DFT results

the aqueous equilibrium [Fe(H2O)6]³⁺ + C2H4NO2⁻ ⇌ [Fe(C2H4NO2)(H2O)4]²⁺ + 2 H2O (ligand, in any protonation state: acetohydroxamate) was studied in LC-ωPBE-D3(BJ)/SMD//B3LYP-D4 with no outer waters (remark: the same calculation in ωB97M-V/SMD missed its lab check; the method's mean absolute error on like measurements is 8.8 log units), where its log₁₀ K_bind (25 °C) equals 31.7. Within PBE0-D3(BJ)/SMD//B3LYP-D4 with no outer waters, the solution-phase equilibrium HPO4²⁻ + [Pb(H2O)6]²⁺ ⇌ [Pb(HPO4)(H2O)3]⁰ + 3 H2O (solvent: water) (ligand, in any protonation state: phosphate) (remark: the same calculation in ωB97M-V/SMD missed its lab check; the method's mean absolute error on like measurements is 8.8 log units) is found to have a log₁₀ K_bind (25 °C) of 16.5. Within ωB97M-V/SMD//B3LYP-D4 with 12 explicit outer waters, the aqueous-phase ligand exchange [Cu(C6H4O2)(H2O)2] + C6H4O2²⁻ → [Cu(C6H4O2)2]²⁻ + 2 H2O (ligand, in any protonation state: catecholate) (remark: this method missed its lab check; the method's mean absolute error on like measurements is 1.8 log units; a ligand is largely a radical, so the oxidation state is only formal) is found to have a log₁₀ K_bind (25 °C) of 16.9 and a Δ_rG⦵(25 °C) of -96.5 kJ mol⁻¹. the aqueous-phase ligand exchange [Zn(H2O)6]²⁺ + C6H5O7³⁻ → [Zn(C6H5O7)(H2O)3]⁻ + 3 H2O (ligand, in any protonation state: citrate) was studied in PBE0-D3(BJ)/SMD//B3LYP-D4 with no outer waters (remark: the same calculation in ωB97M-V/SMD missed its lab check; the method's mean absolute error on like measurements is 8.8 log units), where its log₁₀ K_bind (25 °C) equals 20.2. the ligand substitution reaction [Fe(H2O)6]³⁺ + C2H3N3 → [Fe(C2H3N3)(H2O)5]³⁺ + H2O in water (ligand, in any protonation state: 1,2,3-triazole) was studied in ωB97M-V/SMD//B3LYP-D4 with 12 explicit outer waters (remark: this method missed its lab check; the method's mean absolute error on like measurements is 1.8 log units), where its log₁₀ K_bind (25 °C) equals -0.9 and its Δ_rG⦵(25 °C) equals 5.0 kJ mol⁻¹. Within ωB97M-V/C-PCM//B3LYP-D4 with no outer waters, the conversion of [FeF2(H2O)4] to [FeF3(H2O)2]⁻ in water by uptake of one F⁻ ion and loss of 2 H2O (remark: the same calculation in ωB97M-V/SMD missed its lab check) is found to have a log₁₀ K_bind (25 °C) of 7.3. [Pb(H2O)6]²⁺(aq) + F⁻(aq) ⇌ [PbF(H2O)3]⁺(aq) + 3 H2O was studied in ωB97M-V/C-PCM//B3LYP-D4 with no outer waters (remark: the same calculation in ωB97M-V/SMD missed its lab check), where its log₁₀ K_bind (25 °C) equals 18.7. Within r2SCAN-D4/SMD//B3LYP-D4 with no outer waters, the solution-phase equilibrium C3H5NO2S²⁻ + [Ni(H2O)6]²⁺ ⇌ [Ni(C3H5NO2S)(H2O)3]⁰ + 3 H2O (solvent: water) (ligand, in any protonation state: L-cysteinate) (remark: the same calculation in ωB97M-V/SMD missed its lab check; the method's mean absolute error on like measurements is 8.8 log units) is found to have a log₁₀ K_bind (25 °C) of 29.9. [Cu(NH3)(H2O)4]²⁺(aq) + NH3(aq) ⇌ [Cu(NH3)2(H2O)4]²⁺(aq) was studied in ωB97M-V/SMD//B3LYP-D4 with 12 explicit outer waters (remark: this method missed its lab check; the method's mean absolute error on like measurements is 1.8 log units), where its log₁₀ K_bind (25 °C) equals 5.5 and its Δ_rG⦵(25 °C) equals -31.1 kJ mol⁻¹. Within ωB97M-V/SMD//B3LYP-D4 with 12 explicit outer waters, the aqueous equilibrium [Co(H2O)6]²⁺ + C2H3O3⁻ ⇌ [Co(C2H3O3)(H2O)4]⁺ + 2 H2O (ligand, in any protonation state: glycolate) (remark: this method missed its lab check; the method's mean absolute error on like measurements is 1.8 log units) is found to have a log₁₀ K_bind (25 °C) of 6.0 and a Δ_rG⦵(25 °C) of -34.4 kJ mol⁻¹. the substitution of F⁻ for H2O in [VF2(H2O)4]⁺ to form [VF3(H2O)3] in aqueous solution was studied in ωB97M-V/SMD//B3LYP-D4 with no outer waters (remark: this method missed its lab check; the method's mean absolute error on like measurements is 8.1 log units), where its log₁₀ K_bind (25 °C) equals 19.0 and its Δ_rG⦵(25 °C) equals -108.2 kJ mol⁻¹. Within r2SCAN-D4/SMD//B3LYP-D4 with no outer waters, the aqueous equilibrium [RhCl4(H2O)2]⁻ + Cl⁻ ⇌ [RhCl5(H2O)]²⁻ + H2O (remark: the same calculation in ωB97M-V/SMD missed its lab check; the method's mean absolute error on like measurements is 8.8 log units) is found to have a log₁₀ K_bind (25 °C) of 3.2. Within PBE0-D3(BJ)/SMD//B3LYP-D4 with no outer waters, the ligand exchange reaction [Zn(H2O)6]²⁺ + C2H3N → [Zn(C2H3N)(H2O)5]²⁺ + H2O in water (ligand, in any protonation state: acetonitrile) (remark: the same calculation in ωB97M-V/SMD missed its lab check; the method's mean absolute error on like measurements is 8.8 log units) is found to have a log₁₀ K_bind (25 °C) of -0.1. the formation of [Al(C4H5NO4)(H2O)3]⁺ from [Al(H2O)6]³⁺ and C4H5NO4²⁻ in aqueous solution with release of 3 H2O (ligand, in any protonation state: iminodiacetate) was studied in LC-ωPBE-D3(BJ)/SMD//B3LYP-D4 with no outer waters (remark: the same calculation in ωB97M-V/SMD missed its lab check; the method's mean absolute error on like measurements is 8.8 log units), where its log₁₀ K_bind (25 °C) equals 32.4. the aqueous equilibrium [Cd(H2O)7]²⁺ + C2H3N3 ⇌ [Cd(C2H3N3)(H2O)5]²⁺ + 2 H2O (ligand, in any protonation state: 1,2,4-triazole) was studied in ωB97M-V/SMD//B3LYP-D4 with no outer waters (remark: this method missed its lab check; the method's mean absolute error on like measurements is 8.1 log units), where its log₁₀ K_bind (25 °C) equals 1.8 and its Δ_rG⦵(25 °C) equals -10.6 kJ mol⁻¹. Within ωB97M-V/SMD//B3LYP-D4 with no outer waters, the ligand substitution reaction [Al(H2O)6]³⁺ + C2H6O2 → [Al(C2H6O2)(H2O)5]³⁺ + H2O in water (ligand, in any protonation state: ethylene glycol) (remark: this method missed its lab check; the method's mean absolute error on like measurements is 8.1 log units) is found to have a log₁₀ K_bind (25 °C) of 1.1 and a Δ_rG⦵(25 °C) of -6.0 kJ mol⁻¹. the complexation reaction [SbCl5(H2O)] + Cl⁻ ⇌ [SbCl6]⁻ + H2O in aqueous solution was studied in LC-ωPBE-D3(BJ)/SMD//B3LYP-D4 with no outer waters (remark: the same calculation in ωB97M-V/SMD missed its lab check; the method's mean absolute error on like measurements is 8.8 log units), where its log₁₀ K_bind (25 °C) equals 14.8. Within PBE0-D3(BJ)/SMD//B3LYP-D4 with no outer waters, the aqueous equilibrium [Cu(H2O)6]²⁺ + C6H4O2²⁻ ⇌ [Cu(C6H4O2)(H2O)2] + 4 H2O (ligand, in any protonation state: catecholate) (remark: the same calculation in ωB97M-V/SMD missed its lab check; the method's mean absolute error on like measurements is 8.8 log units; a ligand is largely a radical, so the oxidation state is only formal) is found to have a log₁₀ K_bind (25 °C) of 29.7. the solution-phase equilibrium C4H4O6²⁻ + [Mn(H2O)6]²⁺ ⇌ [Mn(C4H4O6)(H2O)3]⁰ + 3 H2O (solvent: water) (ligand, in any protonation state: L-tartrate) was studied in PBE0-D3(BJ)/SMD//B3LYP-D4 with 12 explicit outer waters (remark: the same calculation in ωB97M-V/SMD missed its lab check; the method's mean absolute error on like measurements is 2.2 log units), where its log₁₀ K_bind (25 °C) equals 3.9. the aqueous equilibrium [RuF2(H2O)4]⁺ + F⁻ ⇌ [RuF3(H2O)3] + H2O was studied in PBE0-D3(BJ)/SMD//B3LYP-D4 with no outer waters (remark: the same calculation in ωB97M-V/SMD missed its lab check; the method's mean absolute error on like measurements is 8.8 log units), where its log₁₀ K_bind (25 °C) equals 14.3. Within PBE0-D3(BJ)/SMD//B3LYP-D4 with 12 explicit outer waters, the aqueous equilibrium [Pb(H2O)6]²⁺ + C2H4O7P2⁴⁻ ⇌ [Pb(C2H4O7P2)(H2O)]²⁻ + 5 H2O (ligand, in any protonation state: 1-hydroxyethane-1,1-diphosphonate) (remark: the same calculation in ωB97M-V/SMD missed its lab check; the method's mean absolute error on like measurements is 2.2 log units) is found to have a log₁₀ K_bind (25 °C) of 18.7. the aqueous equilibrium [Mo(H2O)6]³⁺ + NH2OH ⇌ [Mo(NH2OH)(H2O)5]³⁺ + H2O (ligand, in any protonation state: hydroxylamine) was studied in ωB97M-V/SMD//B3LYP-D4 with 12 explicit outer waters (remark: this method missed its lab check; the method's mean absolute error on like measurements is 1.8 log units), where its log₁₀ K_bind (25 °C) equals 4.5 and its Δ_rG⦵(25 °C) equals -25.6 kJ mol⁻¹. Within r2SCAN-D4/SMD//B3LYP-D4 with no outer waters, the aqueous equilibrium [Y(H2O)8]³⁺ + C2H4O7P2⁴⁻ ⇌ [Y(C2H5O7P2)(OH)(H2O)6]⁻ + H2O (ligand, in any protonation state: 1-hydroxyethane-1,1-diphosphonate) (remark: the same calculation in ωB97M-V/SMD missed its lab check; the method's mean absolute error on like measurements is 8.8 log units) is found to have a log₁₀ K_bind (25 °C) of 29.4. Within PBE0-D3(BJ)/SMD//B3LYP-D4 with 12 explicit outer waters, the aqueous equilibrium [Ba(H2O)9]²⁺ + H2PO4⁻ ⇌ [Ba(H2PO4)(H2O)8]⁺ + H2O (ligand, in any protonation state: phosphate) (remark: the same calculation in ωB97M-V/SMD missed its lab check; the method's mean absolute error on like measurements is 2.2 log units) is found to have a log₁₀ K_bind (25 °C) of 0.2. Within r2SCAN-D4/SMD//B3LYP-D4 with no outer waters, the reaction [Pb(H2O)6]²⁺ + C3H3N2⁻ ⇌ [Pb(C3H4N2)(OH)(H2O)2]⁺ + 3 H2O in aqueous solution (ligand, in any protonation state: pyrazole) (remark: the same calculation in ωB97M-V/SMD missed its lab check; the method's mean absolute error on like measurements is 8.8 log units) is found to have a log₁₀ K_bind (25 °C) of 15.7. Within ωB97M-V/SMD//B3LYP-D4 with 12 explicit outer waters, the ligand substitution [Cu(NH3)2(H2O)4]²⁺ + NH3 ⇄ [Cu(NH3)3(H2O)2]²⁺ + 2 H2O in aqueous medium (remark: this method missed its lab check; the method's mean absolute error on like measurements is 1.8 log units) is found to have a log₁₀ K_bind (25 °C) of 4.6 and a Δ_rG⦵(25 °C) of -26.4 kJ mol⁻¹. the ligand substitution reaction [Ru(H2O)6]³⁺ + C3H3NS → [Ru(C3H3NS)(H2O)5]³⁺ + H2O in water (ligand, in any protonation state: thiazole) was studied in ωB97M-V/C-PCM//B3LYP-D4 with no outer waters (remark: the same calculation in ωB97M-V/SMD missed its lab check), where its log₁₀ K_bind (25 °C) equals 10.8. [SbCl4(H2O)]⁻ + Cl⁻ = [SbCl5]²⁻ + H2O (aqueous) was studied in PBE0-D3(BJ)/SMD//B3LYP-D4 with 12 explicit outer waters (remark: the same calculation in ωB97M-V/SMD missed its lab check; the method's mean absolute error on like measurements is 2.2 log units), where its log₁₀ K_bind (25 °C) equals -1.5. Within ωB97M-V/C-PCM//B3LYP-D4 with no outer waters, the reaction of [Co(H2O)6]²⁺ with SO3²⁻ in water to give [Co(SO3)(H2O)5] and H2O (ligand, in any protonation state: sulfite) (remark: the same calculation in ωB97M-V/SMD missed its lab check) is found to have a log₁₀ K_bind (25 °C) of 22.0. the aqueous equilibrium [In(H2O)6]³⁺ + CHN4⁻ ⇌ [In(CHN4)(H2O)5]²⁺ + H2O (ligand, in any protonation state: tetrazolate) was studied in r2SCAN-D4/SMD//B3LYP-D4 with 12 explicit outer waters (remark: the same calculation in ωB97M-V/SMD missed its lab check; the method's mean absolute error on like measurements is 1.9 log units), where its log₁₀ K_bind (25 °C) equals 4.7. the ligand substitution reaction [Ru(NH3)4(H2O)2]³⁺ + NH3 → [Ru(NH3)5(H2O)]³⁺ + H2O in water was studied in PBE0-D3(BJ)/SMD//B3LYP-D4 with 12 explicit outer waters (remark: the same calculation in ωB97M-V/SMD missed its lab check; the method's mean absolute error on like measurements is 2.2 log units), where its log₁₀ K_bind (25 °C) equals 4.2. Within ωB97M-V/SMD//B3LYP-D4 with 12 explicit outer waters, the aqueous equilibrium [HfCl(H2O)7]³⁺ + Cl⁻ ⇌ [HfCl2(H2O)5]²⁺ + 2 H2O (remark: this method missed its lab check; the method's mean absolute error on like measurements is 1.8 log units) is found to have a log₁₀ K_bind (25 °C) of 0.6 and a Δ_rG⦵(25 °C) of -3.6 kJ mol⁻¹.